Computed values

- CdZn4S2Se3 in Imm2, -3% biaxial strain in the (100) plane, other dimensions held: HSE06 hybrid DFT average nearest-neighbor distance 2.378 Å, minimum distance from Se to its nearest neighbors 2.406 Å, largest Se–ligand distance in the first coordination shell 2.575 Å
- Pb4 Se4 Te1 Zn1 in Cm, on the lattice of Pb4SnSe4Te: DFT (PBEsol) average nearest-neighbor distance 2.782 Å, avg. NN distance at the Zn site (6 neighbors) 3.078 Å
- Br1 H1 Se1 Ti1 in R3m, on the lattice of HfSeHBr: r²SCAN+D3(BJ) average nearest-neighbor distance 2.360 Å, avg. NN distance at the Ti site (3 neighbors) 2.051 Å
- Au5PS4Cl2 in Cm, on the lattice of Ag5PS4Cl2: DFT (PBEsol) average nearest-neighbor distance 2.300 Å, first-shell ⟨d⟩ at the Au site 2.495 Å
- Fe₆Sc₂N (iron scandium nitride) in P4/mmm, on the lattice of Fe6Ga2N: DFT (PBEsol) average nearest-neighbor distance 2.156 Å, avg. NN distance at the Sc site (12 neighbors) 2.579 Å
- intermetallic FeAg₂ in Pnma, on the lattice of FePd2: DFT (PBEsol) average nearest-neighbor distance 2.542 Å, avg. NN distance at the Ag site (12 neighbors) 2.701 Å
- Sb2 Te3 in R3̄m, on the lattice of Pt2Te3: r²SCAN+D3(BJ) average nearest-neighbor distance 2.839 Å, avg. NN distance at the Sb site (6 neighbors) 2.839 Å
- LaCoGaSi (lanthanum cobalt gallium silicide) in Cmcm, on the lattice of LaPtGaSi: DFT (PBEsol) average nearest-neighbor distance 2.599 Å, avg. NN distance at the Co site (5 neighbors) 2.413 Å